Simulation summary

[r2SCAN-D4//ωB97X-D3(BJ)] reactant complex of the gas-phase reaction HfI4 + cyclo[NHSiH2NHSiH2] → Hf(cyclo[NSiH2NHSiH2])I3 + HI, singlet; second reactant: a molecular model of a silazane ring of two Si; surface modeled: silicon nitride (remark: not checked against measurements; a structure keeps a stray imaginary mode): relative enthalpy at 298 K (vs. separated reactants) = -72.4 kJ/mol
[r2SCAN-D4//ωB97X-D3(BJ)] ligand-transfer intermediate in the gas-phase reaction TaCl₅ + AlI₃ → TaCl₄I + AlClI₂, singlet, with both the old and the new bonds (remark: not checked against measurements): relative enthalpy at 298 K (vs. separated reactants) = -73.2 kJ/mol
[r2SCAN-D4//ωB97X-D3(BJ)] entrance-channel complex of the gas-phase SiH₂Cl₂ + O → SiHCl₂ + OH abstraction, triplet (remark: not checked against measurements): relative enthalpy at 298 K (vs. separated reactants) = -10.0 kJ/mol
[r2SCAN-D4//ωB97X-D3(BJ)] reactant complex of the gas-phase abstraction Pt(CH3)2(cod) + H → Pt(CH2)(CH3)(cod) + H2, doublet; cod: 1,5-cyclooctadiene (remark: not checked against measurements): relative enthalpy at 298 K (vs. separated reactants) = -104.9 kJ/mol
[r2SCAN-D4//ωB97X-D3(BJ)] the product complex of the gas-phase reaction WCl5 + SiH(NH2)3 → WHCl4 + SiCl(NH2)3, doublet; second reactant: a molecular model of a hydride on nitride; surface modeled: silicon nitride (remark: not checked against measurements; strong spin-orbit coupling is left out): relative enthalpy at 298 K (vs. separated reactants) = -114.0 kJ/mol
[PBE0-D3(BJ)//ωB97X-D3(BJ)] reaction intermediate along the gas-phase insertion pathway from MoOCl₃ and SiH₂ to MoO(SiH₂Cl)Cl₂, doublet, with both the old and the new bonds (remark: not checked against measurements): relative enthalpy at 298 K (vs. separated reactants) = -234.8 kJ/mol
[PBE0-D3(BJ)//ωB97X-D3(BJ)] reactant complex of the gas-phase protolysis Rh(cod)Cp + HCOOH → Rh(HCOO)(cod) + CpH, singlet; cod: 1,5-cyclooctadiene (remark: not checked against measurements): relative enthalpy at 298 K (vs. separated reactants) = -32.5 kJ/mol
[PBE0-D3(BJ)//ωB97X-D3(BJ)] product complex of the gas-phase reaction Hf(CH3O)3Cp + HOSiH2OSiH2OH → Hf(OSiH2OSiH2OH)(CH3O)2Cp + CH3OH, singlet; path: direct proton transfer from the second OH; second reactant: a molecular model of a pair of neighbouring silanols; surface modeled: silica (remark: not checked against measurements): relative enthalpy at 298 K (vs. separated reactants) = -96.4 kJ/mol
[ωB97M-V//ωB97X-D3(BJ)] pre-reactive complex for the oxidative addition reaction RhCl(PF₃)₂ + H₂O → RhH(OH)Cl(PF₃)₂ in the gas phase, singlet (remark: not checked against measurements): relative enthalpy at 298 K (vs. separated reactants) = -103.6 kJ/mol
[ωB97M-V//ωB97X-D3(BJ)] product complex of the gas-phase reaction Hf(CH3O)3Cp + Si(OH)(CH3)(OSiH3)2 → Hf(OSi(CH3)(OSiH3)2)(CH3O)2Cp + CH3OH, singlet; second reactant: a molecular model of a silanol beside a methyl; surface modeled: a low-k organosilicate (remark: not checked against measurements): relative enthalpy at 298 K (vs. separated reactants) = -89.9 kJ/mol
[PBE0-D3(BJ)//ωB97X-D3(BJ)] prereaction complex for HF(g) + Si(OH)(OSiH₃)₃(g) → H₂O(g) + SiF(OSiH₃)₃(g), singlet; second reactant: a molecular model of a lone silanol; surface modeled: silica (remark: not checked against measurements): relative enthalpy at 298 K (vs. separated reactants) = -31.4 kJ/mol
[ωB97M-V//ωB97X-D3(BJ)] ligand-transfer intermediate in the gas-phase reaction TiBr₄ + BH₃ → TiHBr₃ + BH₂Br, singlet, with both the old and the new bonds (remark: not checked against measurements): relative enthalpy at 298 K (vs. separated reactants) = -59.0 kJ/mol